{"compound": "ScTaC₂", "space_group": "R3̄m", "method": "DFT-PBEsol", "DOS near E_F (about ±0.2 eV) [states/eV per atom]": 0.148}
{"compound": "TiMoSi₄", "space_group": "Amm2", "system": "-1.6% uniaxial strain along [100]", "method": "DFT-PBEsol", "DOS near E_F (about ±0.2 eV) [states/eV per atom]": 0.592, "energy relative to the unstrained structure [meV per atom]": 1.553, "σ (uniaxial, tension positive) [GPa]": -2.299}
{"compound": "Ti₂NbCP₂", "space_group": "P3m1", "method": "revTPSS", "DOS near E_F (about ±0.2 eV) [states/eV per atom]": 0.585}
{"compound": "TiTa₂Nb₂N₅", "space_group": "I4/mmm", "method": "DFT-PBE", "remark": "doubtful", "DOS near E_F (about ±0.2 eV) [states/eV per atom]": 0.467}
{"compound": "NiRu", "space_group": "R3̄m", "method": "DFT-r2SCAN", "DOS near E_F (about ±0.2 eV) [states/eV per atom]": 1.155, "mean Fermi speed [10⁵ m/s]": 4.125}
{"compound": "Li₂Pb", "space_group": "Fm3̄m", "method": "SCAN", "remark": "doubtful", "DOS near E_F (about ±0.2 eV) [states/eV per atom]": 0.598}
{"compound": "Ti2Nb2Co5Ni", "space_group": "P4/mmm", "system": "-1.5% uniaxial strain along [110]", "method": "DFT-PBE", "DOS near E_F (about ±0.2 eV) [states/eV per atom]": 1.077, "degree of spin polarisation around E_F [%]": 11.30, "maximum spin magnetic moment on a single atom [μ_B]": 1.142, "energy relative to the unstrained structure [meV per atom]": 1.865, "σ (uniaxial, tension positive) [GPa]": -2.931}
{"compound": "ordered Ta₀.₅Nb₀.₅Co₃", "space_group": "P4/mmm", "system": "+4.5% uniaxial strain along [001], other dimensions held", "method": "DFT-PBE", "DOS near E_F (about ±0.2 eV) [states/eV per atom]": 1.050}
{"compound": "NbRe₃", "space_group": "P2/m", "method": "DFT (LDA)", "DOS near E_F (about ±0.2 eV) [states/eV per atom]": 0.898, "mean Fermi speed [10⁵ m/s]": 5.224}
{"compound": "CoPtCu", "space_group": "P3m1", "system": "+1.6% biaxial strain in the (0001) plane", "method": "DFT-PBE", "DOS near E_F (about ±0.2 eV) [states/eV per atom]": 0.977, "mean Fermi speed [10⁵ m/s]": 3.499, "degree of spin polarisation around E_F [%]": -63.27, "maximum spin magnetic moment on a single atom [μ_B]": 1.769}
{"compound": "CuGaSSe", "space_group": "P3m1", "system": "+1.5% uniaxial strain along [0001]", "method": "DFT-PBEsol", "DOS near E_F (about ±0.2 eV) [states/eV per atom]": 0.249, "mean Fermi speed [10⁵ m/s]": 2.369, "energy relative to the unstrained structure [meV per atom]": 1.572, "σ (uniaxial, tension positive) [GPa]": 1.716}
{"compound": "ordered Zr₀.₅Ti₀.₅PdSi₂", "space_group": "Pm", "method": "vdW-DF-C09", "DOS near E_F (about ±0.2 eV) [states/eV per atom]": 0.306}
{"compound": "beta-MoB", "space_group": "Cmcm", "method": "DFT-PBE", "DOS near E_F (about ±0.2 eV) [states/eV per atom]": 0.457, "mean Fermi speed [10⁵ m/s]": 5.769}
{"compound": "Ti₄NbN₅", "space_group": "R3̄m", "system": "-0.75% uniaxial strain along [11-20]", "method": "DFT-PBE", "DOS near E_F (about ±0.2 eV) [states/eV per atom]": 0.407, "energy relative to the unstrained structure [meV per atom]": 0.710, "σ (uniaxial, tension positive) [GPa]": -3.090}
{"compound": "TaMoSe₂Te₂", "space_group": "P6̄m2", "method": "DFT-PBEsol", "DOS near E_F (about ±0.2 eV) [states/eV per atom]": 0.843}
{"compound": "ZrPt₂NiGe₄", "space_group": "Pm", "method": "DFT-PBEsol", "DOS near E_F (about ±0.2 eV) [states/eV per atom]": 0.505}
{"compound": "Zr₂TiSSe₅", "space_group": "Cm", "system": "+2% uniaxial strain along [010]", "method": "DFT (LDA)", "DOS near E_F (about ±0.2 eV) [states/eV per atom]": 0.114}
{"compound": "V2O5", "space_group": "I4/mmm", "system": "on the lattice of Ta2O5", "method": "DFT-PBEsol", "DOS near E_F (about ±0.2 eV) [states/eV per atom]": 0.407, "maximum spin magnetic moment on a single atom [μ_B]": 0.130}
{"compound": "HfZr₃CN₃", "space_group": "R3m", "method": "DFT-r2SCAN", "DOS near E_F (about ±0.2 eV) [states/eV per atom]": 0.289}
{"compound": "Fe₄N", "space_group": "Pm3̄m", "lab value": "ordered moment 2.01 μB (γ', for Fe, Fe(II) face-centre site, neutron or hyperfine field)", "method": "revPBE", "DOS near E_F (about ±0.2 eV) [states/eV per atom]": 1.285, "degree of spin polarisation around E_F [%]": -35.32, "maximum spin magnetic moment on a single atom [μ_B]": 2.867}
{"compound": "BaPbSO₆", "space_group": "F4̄3m", "method": "DFT (LDA)", "DOS near E_F (about ±0.2 eV) [states/eV per atom]": 1.213, "Hill shear modulus [GPa]": 35.59, "polycrystalline Young's modulus (Hill) [GPa]": 96.61, "C11 [GPa]": 214.1, "C12 [GPa]": 62.23, "C44 [GPa]": 20.24}
{"compound": "AuNiSb₂", "space_group": "P3̄m1", "method": "DFT (LDA)", "DOS near E_F (about ±0.2 eV) [states/eV per atom]": 0.442, "mean Fermi speed [10⁵ m/s]": 6.703}
{"compound": "Pd2GeSi", "space_group": "P21/m", "method": "DFT-PBE", "DOS near E_F (about ±0.2 eV) [states/eV per atom]": 0.286}
{"compound": "bcc Ta", "method": "RPBE", "DOS near E_F (about ±0.2 eV) [states/eV per atom]": 1.369, "mean Fermi speed [10⁵ m/s]": 5.741}
{"compound": "TiHfCN", "space_group": "P4/mmm", "system": "+1% biaxial strain in the (001) plane", "method": "DFT-r2SCAN", "DOS near E_F (about ±0.2 eV) [states/eV per atom]": 0.299, "mean Fermi speed [10⁵ m/s]": 6.710, "energy relative to the unstrained structure [meV per atom]": 4.022, "half-trace of the in-plane stress tensor (compression negative) [GPa]": 5.699}
{"compound": "Bi₂NiAlO₆", "space_group": "P4/mmm", "method": "DFT-PBE", "DOS near E_F (about ±0.2 eV) [states/eV per atom]": 0.102, "degree of spin polarisation around E_F [%]": 3.48, "maximum spin magnetic moment on a single atom [μ_B]": 0.187}
{"compound": "TaMoSe4", "system": "sheet", "method": "rev-vdW-DF2", "DOS near E_F (about ±0.2 eV) [states/eV per atom]": 0.606}
{"compound": "Ni₃AgInBi", "space_group": "P3m1", "method": "DFT-PBE", "DOS near E_F (about ±0.2 eV) [states/eV per atom]": 0.447}
{"compound": "CaF2-type PtGa₂", "method": "DFT-PBE", "DOS near E_F (about ±0.2 eV) [states/eV per atom]": 0.377, "mean Fermi speed [10⁵ m/s]": 10.65}
{"compound": "YCuCoP₂", "space_group": "I4̄m2", "method": "PW91", "DOS near E_F (about ±0.2 eV) [states/eV per atom]": 0.343}
{"compound": "SnSi4CGe4", "space_group": "Cm", "system": "+0.8% biaxial strain in the (001) plane", "method": "DFT (LDA)", "DOS near E_F (about ±0.2 eV) [states/eV per atom]": 0.080}
{"compound": "YNi₂Ge₂", "space_group": "I4/mmm", "method": "DFT-PBEsol", "DOS near E_F (about ±0.2 eV) [states/eV per atom]": 0.650, "isotropically averaged Drude plasma energy [eV]": 4.826, "free-carrier plasma energy in the ab plane [eV]": 4.356, "c-axis Drude plasma frequency [eV]": 5.649, "bulk resistivity × MFP, directional mean [10⁻¹⁶ Ω m²]": 11.01, "basal-plane ρλ [10⁻¹⁶ Ω m²]": 12.16}